Compound	Space group	Case	observed	Method	Remark	Calculated electronic band gap [eV]
Mg2TeO5	Cmcm	-	-	WC	-	2.3
tetragonal K2TeAt6	I4/m	-	-	DFT-HSE06	-	1.7
SnPb2TeO4Br2	Amm2	-1.2% biaxial strain in the (100) plane	-	r²SCAN+SOC	-	1.5
monoclinic Hf2ZrMoSe8	C2/m	-	-	r²SCAN+rVV10	doubtful: the cell isn't fully relaxed	0.0
tetragonal Ti3Mo4	I4/mmm	at 5 GPa	-	optB88-vdW	-	0.0
monoclinic Cd2Hg2SeTe3	Cm	-	-	DFT-PBEsol	-	0.0
orthorhombic germanium monoselenide	-	-3% biaxial strain in the (001) plane	unstrained GeSe (orthorhombic, Pnma): band gap 1.16 eV	DFT-HSE06	-	1.1
CsY2F7	Cmmm	-	-	DFT (LDA)	-	6.7